Computed values

TiV2P (space group Cmcm); r2SCAN; titanium 3d occupation number per atom: 3.0; occupied Ti 3d band center relative to the Fermi level: -1.60 eV; vanadium 3d occupation number per atom: 4.0; occupied V 3d band center relative to the Fermi level: -1.66 eV; phosphorus 3p occupation number per atom: 3.8; occupied P 3p band center relative to the Fermi level: -4.83 eV
CsCaMn2Br8 (space group P-3); r2SCAN+U+rVV10; cesium 5p occupation number per atom: 6.0; occupied Cs 5p band center relative to the Fermi level: -6.78 eV; manganese 3d occupation number per atom: 5.2; occupied Mn 3d band center relative to the Fermi level: -3.08 eV; bromine 4p occupation number per atom: 5.6; occupied Br 4p band center relative to the Fermi level: -1.59 eV
TaCo6Ga5 (space group Cmmm); r2SCAN; gallium 4p occupation number per atom: 2.4; occupied Ga 4p band center relative to the Fermi level: -4.58 eV
Ag4Au2In (space group C2/m); r2SCAN; silver 4d occupation number per atom: 9.9; occupied Ag 4d band center relative to the Fermi level: -4.71 eV; gold 5d occupation number per atom: 9.7; occupied Au 5d band center relative to the Fermi level: -4.41 eV; indium 5s occupation number per atom: 1.5; occupied In 5s band center relative to the Fermi level: -5.58 eV
In3SbTe6 (space group P21/m); r2SCAN+rVV10; tellurium 5s occupation number per atom: 1.8; Te 5s-band center vs. VBM (occupied states): -11.12 eV; tellurium 5p occupation number per atom: 4.3; Te 5p-band center vs. VBM (occupied states): -2.68 eV
CuSbAsO6 (space group C2/c, monoclinic); r2SCAN+U; copper 3d occupation number per atom: 9.2; Cu 3d-band center vs. VBM (occupied states): -3.35 eV; antimony 5s occupation number per atom: 0.7; Sb 5s-band center vs. VBM (occupied states): -8.25 eV; antimony 5p occupation number per atom: 1.1; Sb 5p-band center vs. VBM (occupied states): -4.81 eV
Mg2RhSi2 (space group C2/m); r2SCAN; rhodium 4d occupation number per atom: 8.6; occupied Rh 4d band center relative to the Fermi level: -3.35 eV; silicon 3p occupation number per atom: 3.4; occupied Si 3p band center relative to the Fermi level: -3.59 eV
HfGe2 (space group P6222, hexagonal); r2SCAN; hafnium 5d occupation number per atom: 3.2; occupied Hf 5d band center relative to the Fermi level: -2.41 eV; germanium 4s occupation number per atom: 1.4; occupied Ge 4s band center relative to the Fermi level: -8.24 eV; germanium 4p occupation number per atom: 2.7; occupied Ge 4p band center relative to the Fermi level: -3.23 eV
InY2Rb3S6 (space group C2/m, monoclinic); r2SCAN+rVV10; sulfur 3p occupation number per atom: 4.9; S 3p-band center vs. VBM (occupied states): -1.31 eV
ZrHf2B6 (space group P6/mmm, hexagonal); r2SCAN; hafnium 5d occupation number per atom: 3.0; occupied Hf 5d band center relative to the Fermi level: -4.32 eV; zirconium 4d occupation number per atom: 3.0; occupied Zr 4d band center relative to the Fermi level: -3.80 eV; boron 2p occupation number per atom: 2.5; occupied B 2p band center relative to the Fermi level: -5.21 eV
ordered In3.5Ga1.5Sn (space group P2/m, monoclinic); r2SCAN; indium 5s occupation number per atom: 1.3; occupied In 5s band center relative to the Fermi level: -4.75 eV; indium 5p occupation number per atom: 1.7; occupied In 5p band center relative to the Fermi level: -3.39 eV; gallium 4s occupation number per atom: 1.2; occupied Ga 4s band center relative to the Fermi level: -6.21 eV
Sc2AgGa3 (space group Fmmm); r2SCAN; gallium 4p occupation number per atom: 2.5; occupied Ga 4p band center relative to the Fermi level: -3.13 eV
Ag8Sc3 (space group C2/m, monoclinic); r2SCAN; scandium 3d occupation number per atom: 1.9; occupied Sc 3d band center relative to the Fermi level: -2.11 eV; silver 4d occupation number per atom: 9.8; occupied Ag 4d band center relative to the Fermi level: -5.25 eV
C15H18N2O4 (space group P-1, triclinic); r2SCAN+rVV10; nitrogen 2p occupation number per atom: 3.4; N 2p-band center vs. VBM (occupied states): -4.16 eV
TaCo (space group Pnma); r2SCAN; tantalum 5d occupation number per atom: 4.1; occupied Ta 5d band center relative to the Fermi level: -2.77 eV; cobalt 3d occupation number per atom: 7.8; occupied Co 3d band center relative to the Fermi level: -2.41 eV
SnHfNiS3 (space group Cmcm, orthorhombic); r2SCAN+rVV10; nickel 3d occupation number per atom: 8.8; Ni 3d-band center vs. VBM (occupied states): -2.09 eV; hafnium 5d occupation number per atom: 2.8; tin 5s occupation number per atom: 1.9; Sn 5s-band center vs. VBM (occupied states): -6.62 eV; tin 5p occupation number per atom: 1.8
Ga3Ni2Fe (space group P4/mmm, tetragonal); r2SCAN; gallium 4p occupation number per atom: 2.4; occupied Ga 4p band center relative to the Fermi level: -4.70 eV
TmNiGa4 (space group Cmcm); r2SCAN; thulium 5d occupation number per atom: 2.3; occupied Tm 5d band center relative to the Fermi level: -3.08 eV; nickel 3d occupation number per atom: 8.9; occupied Ni 3d band center relative to the Fermi level: -2.47 eV; gallium 4s occupation number per atom: 1.1; occupied Ga 4s band center relative to the Fermi level: -6.75 eV
Li2VO(SO4)2 (space group I4cm); r2SCAN+U; vanadium 3d occupation number per atom: 3.0; V 3d-band center vs. VBM (occupied states): -2.72 eV; sulfur 3p occupation number per atom: 1.2; S 3p-band center vs. VBM (occupied states): -7.15 eV; oxygen 2p occupation number per atom: 4.9; O 2p-band center vs. VBM (occupied states): -3.79 eV
ScSbO4 (space group Cmmm, orthorhombic); r2SCAN; scandium 3d occupation number per atom: 1.1; Sc 3d-band center vs. VBM (occupied states): -2.84 eV; antimony 5s occupation number per atom: 0.7; Sb 5s-band center vs. VBM (occupied states): -8.13 eV; antimony 5p occupation number per atom: 1.1; Sb 5p-band center vs. VBM (occupied states): -4.80 eV
CeNa3F8 (space group Pm-3m, cubic); r2SCAN; cerium 5d occupation number per atom: 1.1; occupied Ce 5d band center relative to the Fermi level: -2.31 eV; cerium 4f occupation number per atom: 0.8; occupied Ce 4f band center relative to the Fermi level: -1.13 eV; fluorine 2p occupation number per atom: 5.5; occupied F 2p band center relative to the Fermi level: -1.25 eV
SnGa3Pd12 (space group P4/mmm, tetragonal); r2SCAN; tin 5s occupation number per atom: 1.4; occupied Sn 5s band center relative to the Fermi level: -7.59 eV; tin 5p occupation number per atom: 2.4; occupied Sn 5p band center relative to the Fermi level: -4.24 eV
Ga6YLa (space group P4/mmm, tetragonal); r2SCAN; gallium 4s occupation number per atom: 1.2; occupied Ga 4s band center relative to the Fermi level: -5.76 eV; gallium 4p occupation number per atom: 1.8; occupied Ga 4p band center relative to the Fermi level: -2.91 eV
Cu3Ti3NbO12 (space group R-3); r2SCAN; copper 3d occupation number per atom: 9.1; occupied Cu 3d band center relative to the Fermi level: -2.69 eV; titanium 3d occupation number per atom: 1.9; occupied Ti 3d band center relative to the Fermi level: -3.96 eV; niobium 4d occupation number per atom: 2.5; occupied Nb 4d band center relative to the Fermi level: -4.89 eV
AuMoTiHf (space group P4mm, tetragonal); r2SCAN; gold 5d occupation number per atom: 9.5; occupied Au 5d band center relative to the Fermi level: -5.48 eV
Ca3ZnGa (space group Cmcm); r2SCAN; zinc 3d occupation number per atom: 10; occupied Zn 3d band center relative to the Fermi level: -7.23 eV; gallium 4s occupation number per atom: 1.7; occupied Ga 4s band center relative to the Fermi level: -5.73 eV; gallium 4p occupation number per atom: 3.6; occupied Ga 4p band center relative to the Fermi level: -1.17 eV
Ga3IrY3 (space group C2/m, monoclinic); r2SCAN; yttrium 4d occupation number per atom: 1.9; occupied Y 4d band center relative to the Fermi level: -1.94 eV; iridium 5d occupation number per atom: 8.0; occupied Ir 5d band center relative to the Fermi level: -2.55 eV; gallium 4s occupation number per atom: 1.1; occupied Ga 4s band center relative to the Fermi level: -6.46 eV
IrWNb6 (space group Amm2, orthorhombic); r2SCAN; niobium 4d occupation number per atom: 4.2; occupied Nb 4d band center relative to the Fermi level: -2.05 eV; tungsten 5d occupation number per atom: 4.9; occupied W 5d band center relative to the Fermi level: -2.07 eV; iridium 5d occupation number per atom: 7.8; occupied Ir 5d band center relative to the Fermi level: -3.57 eV
GaScY (space group P-62m, hexagonal); r2SCAN; yttrium 4d occupation number per atom: 2.0; occupied Y 4d band center relative to the Fermi level: -1.36 eV; scandium 3d occupation number per atom: 1.7; occupied Sc 3d band center relative to the Fermi level: -1.07 eV; gallium 4s occupation number per atom: 1.2; occupied Ga 4s band center relative to the Fermi level: -6.11 eV
Sb4O5Cl2 (space group P21/c); r2SCAN+rVV10; antimony 5s occupation number per atom: 1.6; Sb 5s-band center vs. VBM (occupied states): -6.48 eV; antimony 5p occupation number per atom: 1.5; Sb 5p-band center vs. VBM (occupied states): -4.07 eV; oxygen 2p occupation number per atom: 5.0; O 2p-band center vs. VBM (occupied states): -3.85 eV
In4Ba3Ge4 (space group Immm, orthorhombic); r2SCAN; germanium 4s occupation number per atom: 1.6; occupied Ge 4s band center relative to the Fermi level: -8.05 eV; germanium 4p occupation number per atom: 3.2; occupied Ge 4p band center relative to the Fermi level: -2.44 eV
BaSrTaN3 (space group C2/c); r2SCAN; barium 5p occupation number per atom: 5.9; Ba 5p-band center vs. VBM (occupied states): -13.12 eV; tantalum 5d occupation number per atom: 2.8; Ta 5d-band center vs. VBM (occupied states): -3.26 eV; nitrogen 2p occupation number per atom: 4.4; N 2p-band center vs. VBM (occupied states): -2.22 eV